In4Ga4As3Sb5 in P1, S substituting for As (site 2 of 2), 1 in 6 | DFT-LDA | calculated E_LUMO − E_HOMO: 0.000 eV
monoclinic Hf2TaSe6 in C2/m, #12, sheet, thickness of 2 layers | rev-vdW-DF2 | N(E) within ~0.2 eV of EF: 0.319 states/eV per atom
triclinic InSbS3Se in P1, #1 | GGA-PBEsol | volume: 28 A^3/atom
CuMn2S4 in I41/amd, Co substituting for Mn, 1 in 8 | MACE-MPA-0 (machine-learned potential) | substitutional energy: 0.5 eV
hexagonal magnesium sulfide in P6_3mc, #186, (10-10) facet, 3.5 Å thin film | GGA-PBEsol | electron affinity χ: 3.6 eV
monoclinic ordered Zr0.5Ti0.5SiO4 in Cm, #8 | GW (G₀W₀@r2SCAN) | calculated width of the largest electronic gap close to EF: 5.510 eV | calculated E_LUMO − E_HOMO: 5.510 eV
monoclinic Sc6Ru5Sn in C2/m, #12 | HISS | N(E) within ~0.4 eV of EF: 0.281 states/eV per atom
L12 Pt3Al, point defect Sn_Al, 1/8 substitution | rev-vdW-DF2 | N(E) within ~0.4 eV of EF: 0.556 states/eV per atom
GeCr2VSe6 in R3, neutral V vacancy, 40-atom cell | HSE03 | net spin magnetization integrated over the cell: 29 μB | largest local spin magnetic moment μ_spin: 3.180 μB
PtAg3Zn4, (110) film, about 8 Å thick, with In for the outermost Ag | r²SCAN | E_vac − EF: 4.3 eV
orthorhombic LaPSe in Pnma, #62 | GGA-PBEsol | lowest optical-branch frequency at the BZ center (negative for an imaginary mode): 62.80 cm-1
tetragonal Cu5SnAs in P4/mmm, #123, point defect Ge_As, 1/4 substitution | r²SCAN | N(E) within ~0.4 eV of EF: 0.275 states/eV per atom
hexagonal TaCo3 in P6_3/mmc, #194, (0001) facet, 8.2 Å thin film | SOGGA | total magnetic moment per atom: 0.6 μB per atom
cubic Ti2Ni in Fd-3m, #227, point defect Pd_Ni, 1/8 substitution | GGA-PBEsol | N(E) within ~0.4 eV of EF: 1.454 states/eV per atom
trigonal magnesium orthogermanate in P-3m1, #164 | r²SCAN | ΔEf: -2.5 eV atom⁻¹
CsCl-type LaIn in Pm-3m, #221 | SevenNet-l3i5 (machine-learned potential) | volume: 31 A^3/atom
orthorhombic Mg3WN3 in Cmcm, #63, (001) facet, 6.6 Å thin film | HSE | E_vac − EF: 3.2 eV
monoclinic Sc6SeS5 in C2/m, #12, (010) facet, 16.5 Å thin film | GGA-PBEsol | N(E) within ~0.2 eV of EF: 0.455 states/eV per atom
orthorhombic In2NP in Pmm2, #25, point defect V_In⁰ (next to 4 P), 24-site supercell | GGA-PBEsol (remark: doubtful) | net spin magnetization integrated over the cell: 0.170 μB | largest local spin magnetic moment μ_spin: 0.022 μB
hexagonal Ir3Zn in P-6m2, #187, (11-20) facet, 6.8 Å thin film | DFT-LDA | E_vac − EF: 4.7 eV
orthorhombic CoAl3 in Cmcm, #63, point defect V_Al⁰ (12-fold site), 24-site supercell | DFT-LDA | N(E) within ~0.4 eV of EF: 0.439 states/eV per atom | net spin magnetization integrated over the cell: 0.000 μB | largest local spin magnetic moment μ_spin: 0.000 μB
rhombohedral VCo2Si3 in R3m, #160 | HSE (remark: doubtful: it includes the strain energy of another functional's geometry) | ΔEf: -0.3 eV atom⁻¹
hexagonal TiTaAl in P6_3/mmc, #194, (10-10) facet, 3.9 Å thin film | r²SCAN | mean NN distance: 2.636 Å | separation of the film's two opposite outermost atomic planes: 2.745 Å | separation of the closest pair of atoms: 2.590 Å
AgAuAl2 in P-1 | PET-OMat-S (machine-learned potential) | ΔEf: -0.2 eV atom⁻¹
hexagonal Zr4InC2Se in P-6m2, #187, point defect V_Zr⁰ (site 1 of 2), 32-site supercell | HSE | N(E) within ~0.4 eV of EF: 0.248 states/eV per atom
rhombohedral Ir3NiB3 in R-3, #148, point defect V_Ni⁰, 28-atom host supercell, chemical potentials taken from the elemental phases | PET-OMat-S (machine-learned potential) | E_form: 1.6 eV
orthorhombic VSnS4 in Imma, #74, (110) facet, 4.9 Å thin film | r²SCAN | total magnetic moment per atom: 0.1 μB per atom
GeS2 in I-42d, Ru substituting for Ge, 1 in 10 | GW (G₀W₀@r2SCAN) | calculated width of the largest electronic gap close to EF: 1.436 eV | calculated E_LUMO − E_HOMO: 1.436 eV; vs measured: undoped GeS2 (amorphous): optical gap 3.07 eV (298 K, Tauc gap)
tetragonal plutonium oxychloride in P4/nmm, #129 | r²SCAN | largest local spin magnetic moment μ_spin: 4.401 μB
triclinic YZr4O9 in P1, #1 | vdW-DF-cx | N(E) within ~0.4 eV of EF: 0.310 states/eV per atom
Ge7Si5C2 in R3m, neutral Ge vacancy (site 7 of 7), 42-atom cell | r²SCAN | N(E) within ~0.4 eV of EF: 0.171 states/eV per atom
SrZnAsF, (100) film, about 8 Å thick | HSE | calculated direct band gap: 1.755 eV